formula, space group, case, theory, remark, result
slab of Ge(110) whose top-layer atoms are each capped with one H, -, "etch step (*Ge)(*GeH)2Ge• + BCl3(g) → (*Ge)(*GeH)2GeCl + BCl2(g) (the dangling bond taking Cl from BCl3), 1.36 nm² surface cell", r2SCAN+rVV10, so low a frequency is only rough, TS imag. freq. (lower limit) 23 cm^-1
Sc(Me-amd)Cp2 adsorbed on Al/Sc-terminated Al3Sc(111) precovered with 3.4 C2H5 per nm², -, "2.03 nm² cell, Me-amd: N,N'-dimethylacetamidinate", rev-vdW-DF2, this method missed its lab check on clean surfaces, Ead (negative = bound) -0.82 eV
low quartz (silicon(IV) oxide), -, "F–Hf defect pair (F_O–Hf_Si), total magnetization (μB): 1 for q = 0, 0 for q = -1, metastable minimum for q = 0", HISS, one charge is never the lowest (negative U); it has rearranged away from the named sites, ΔQ (0/-1) 8.98 amu^½ Å; largest atomic displacement between the 0 and -1 charge states 1.24 angstrom
elemental ruthenium, "P63/mmc, no. 194", "W randomly substituted for Ru, N_defects/N_sites = 6.2/100", PBEsol, -, calculated density 13.2 g cm⁻³; relative volume difference from the pristine crystal with the same number of sites (uncertain by 0.5 percentage points or more) 1.1 %
Ni/Au(111) (single adatom), -, -, transition-state theory on r2SCAN+rVV10, "this method missed its lab check on barriers; only a scale, as the barrier is under 3 kT", Γ_hop per path in the easiest direction at 250 °C 2.9e+11 s⁻¹; Γ_hop per path in the easiest direction at 400 °C 4.9e+11 s⁻¹
"vacancy-compensated Na-doped wurtzite Zn0.67Mg0.33O (Na on 8.33% of cation sites, vacancies on 4.17% of O sites)", -, "zero stress, one Zn28Mg16Na4O46 special quasirandom structure (SQS), single-domain", LDA, the same calculation in r2SCAN+rVV10 missed its lab check, "piezo coefficient d33 18.6 pm/V; piezo coefficient d31 -7.8 pm/V; piezo coefficient d15 -14.5 pm/V; d33,f (clamped film, along c) 9.81 pm/V"
carborundum, "F-43m, no. 216", "Sn_Si at the Si core of the 90° Shockley partial dislocation, Burgers vector 1/6⟨112⟩, line along ⟨110⟩, glide plane (111), core structure: glide set, with the double-period reconstruction, one defect per 12.3 Å of line", r2SCAN, this method missed its lab check in Si, "dislocation binding energy for a Fermi level 0.52 eV above the valence band maximum, positive if attractive 0.93 eV; dislocation binding energy for a Fermi level 1.72 eV above the valence band maximum, positive if attractive 0.93 eV"
"Si/C co-doped Al0.67Sc0.33N (4.17% Si on metal sites, 4.17% C on anion sites) constrained to the flat-layered hexagonal geometry", -, "fully relaxed, single Al30Sc16Si2C2N46 SQS", HSE06 on r2SCAN+rVV10 geometries, not checked against measurements, total energy difference with respect to the wurtzite phase 110.9 meV per formula unit
zircon (ZrSiO4), -, "N at an interstitial site, in the lowest-energy configuration along its migration path", PBEsol, a rival form or path lies close; not checked against measurements, "relaxation volume in charge state -3 with the Fermi level at the valence band maximum 5.7 Å3; V_rel (q = -3, EF = CBM) -6.7 Å3"
cubic zinc(II) sulfide, -, "Pb substitutional on Zn, total spin moment of 0 μB in the +2 charge state and 1 μB in the +1 charge state", DD-r2SCAN, such values missed their lab check, emission FWHM at 0 K for electron capture in charge state +2 0.36 eV
4L GaSe (AbbA/CaaC/AbbA/BaaB), -, "stacking sequence read from the bottom up, capital letters denote anions", rev-vdW-DF2 with spin-orbit coupling, not checked against measurements, CBM weight on layer 1 from the bottom 21 %; CBM weight on layer 2 from the bottom 29 %; CBM weight on layer 3 from the bottom 29 %; CBM weight on layer 4 from the bottom 21 %
amorphous In-Ga-Zn oxide (In:Ga:Zn = 1:1:2), -, "O atom (bonded to 2 In and 2 Zn; 2.84 Å from the defect) at interstitial H (charge -1; as H on metal; nearest metals Ga at 1.7 Å, Zn at 2.2 Å, In at 2.2 Å, Zn at 2.8 Å and In at 3.1 Å)", LAK on r2SCAN geometries, "such values missed their lab check; a learned potential made the glass; usually not the lowest form at this charge; the sign means little, as η is near 1", C_Q(¹⁷O) -1.01 MHz
IrAl3, "P63/mmc, no. 194", "free-standing [10-10] NW (diameter 0.46 nm), wire stoichiometry Al6Ir2, 8 atoms in the 1D unit cell", r2SCAN, "partly reconstructed from the ideal cut; magnetic here, unlike the bulk, perhaps spuriously", average relaxation-induced bond strain with respect to the ideal as-cut geometry 4.3 %; maximum wire width measured from nucleus to nucleus 3.2 angstrom
a single Zr adatom on Mo(100), -, -, transition-state theory on RPBE with PBEsol's prefactor, the same calculation in r2SCAN+rVV10 missed its lab check on barriers, Γ_hop per path in the easiest direction at 25 °C 0.069 s⁻¹; Γ_hop per path in the easiest direction at 100 °C 38 s⁻¹; Γ_hop per path in the easiest direction at 250 °C 50000 s⁻¹; Γ_hop per path in the easiest direction at 400 °C 2.7e+06 s⁻¹
bare α-Al2O3(0001), -, "surface Al atom (bonded to 3 O, and to C and Co of the adsorbate; 0.5 Å above the adsorbate-free surface's top heavy atom) beside intact adsorbed dicobalt hexacarbonyl tert-butylacetylene, coverage 0.73 per nm²", PBEsol ΔSCF on r2SCAN+rVV10 geometries, "its lab check passed, but had no case like this; its calibration, in a metal, may not carry over; a bond of the surface opens", binding energy Eb of the aluminum 2p3/2 level with respect to the vacuum level of the surface without adsorbates (calibrated to one measured line) 79.08 eV
O on N's site with added H near the interface of pseudomorphic Al0.25Ga0.75N on GaN(0001), -, "interface 1 (Al0.25Ga0.75N on Ga-polar GaN(0001)), 4.2 Å into the GaN", HSE06, one site in one model; this method missed its lab check, isotropic 69Ga hyperfine parameter at the most spin-polarized atom in charge state +1 861.9 MHz
clean TiN(100), -, "one impact of a neutral 5 eV Cl atom, θ = 0°, impact parameters 1.08 Å to the topmost N and 1.12 Å to Ti 0.2 Å below the top, T = 0 K, depth z positive into the slab from the highest host atom, z < 0 above it", r2SCAN molecular dynamics, "one trajectory, not a mean", shortest projectile–atom distance in the 1.3 fs snapshot 3.39 angstrom; shortest projectile–atom distance in the 10.8 fs snapshot 2.84 angstrom; shortest projectile–atom distance in the 20.3 fs snapshot 2.33 angstrom; shortest projectile–atom distance in the 34.3 fs snapshot 1.80 angstrom; shortest projectile–atom distance in the 58.7 fs snapshot 2.41 angstrom; shortest projectile–atom distance in the 75.8 fs snapshot 2.67 angstrom
"hydroxylated monoclinic HfO2(-111), with 2.3 terminal OH and 2.3 bridging OH per nm²", -, "O atom (in C4H11O3Si; bonded to H and Si) of the adsorbed product of the step O-Si(OEt)3* + H2O → O-Si(OH)(OEt)2* + EtOH (earlier: Si(OEt)4 binds at O-H and loses OEt as EtOH), coverage 0.76 per nm²", PBEsol ΔSCF on r2SCAN+rVV10 geometries, not checked against measurements; the product may have lower forms, ΔEB(O 1s) relative to O bound to 2 H in H2O(g) -2.93 eV
oxygen vacancy near the HfO2/GaAs(110) interface, -, "0.0 Å into the GaAs from interface 1, the upper (110) face of GaAs against HfO2, at a site bonded to 1 Ga + 1 Hf, Fermi level at the VBM of GaAs, against O2 molecules", r2SCAN, one site in one model; not checked against measurements, formation energy of the +2 charge state 4.73 eV; formation energy of the +1 charge state 4.51 eV; formation energy of the 0 charge state 4.19 eV; formation energy of the -1 charge state 5.15 eV; formation energy of the -2 charge state 6.15 eV
aluminium nitride, -, "N–N defect pair (N_i–N_i), charge -1, spin 1/2, about C1 symmetry, nucleus: Al with 4 N at 1.82 to 1.90 Å, 4.18 Å from the atom with the most spin", HSE06, the isotropic part lacks core polarization, principal ²⁷Al hyperfine coupling of smallest magnitude 4.97 MHz; intermediate-magnitude principal value of the ²⁷Al hyperfine tensor 5.15 MHz; largest-magnitude principal value of the ²⁷Al hyperfine tensor 10.0 MHz
Al2SiO5 with an amorphous structure, -, "reaction Al-O + NH3 → Al-NH2 + H-O of one molecule with one Al-O bond, at one 1.72 Å bond selected for low transition-state and product energies, attacked Al coordinated by 4 O, leaving O by 2 Al, Al–O–Al angle 169°", r2SCAN+rVV10, this method missed its lab check on reaction energies; a learned potential made the glass; other bonds change too; the search is unsure in glasses with a metal; the attacked bond doesn't fully break, "ΔGr (T = 25 °C, pi = 1 bar for every gas) -0.61 eV; ΔGr (T = 400 °C, pi = 1 bar for every gas) 0.05 eV; ΔGr (T = 900 °C, pi = 1 bar for every gas) 0.88 eV"
tetragonal germanium oxide, -, "H at an interstitial site, 1×10²⁰ cm⁻³ of defects in the +1 charge state, neglecting phonon-carrier scattering", HSE06 (partly with r2SCAN force constants) + T-matrix and Boltzmann transport, the same calculation in r2SCAN missed its lab check on dopants that give free carriers; the defect's scattering is probably a little low, in-plane (⊥ c) lattice thermal conductivity at 300 K 40.1 W m-1 K-1; c-axis lattice thermal conductivity κL at 300 K 65.0 W m-1 K-1
"La/Cl co-substituted polar orthorhombic Hf0.5Zr0.5O2, La at 6.25% of the cation sublattice and Cl at 3.12% of the anion sublattice", -, "0 GPa, one Hf15Zr15La2O62Cl2 quasirandom supercell, spatially uniform +P to −P switching, tetragonal pathway", PBEsol, not checked against measurements; the tetragonal structure is distorted, "energy barrier to polarisation reversal, ΔEb 80.9 meV per formula unit; E_reversed − E_initial (dopants fixed in place) 37.1 meV per formula unit; Ps = ΔP/2 along the c axis 52.1 μC/cm2"
GaAl3P4, P-43m, "Zr on Al's site, an ordered alloy, with the pure elements as reservoirs", r2SCAN with HSE06 band edges, not checked against measurements, midgap formation energy 0.69 eV; equilibrium charge state for a mid-gap Fermi level 1 e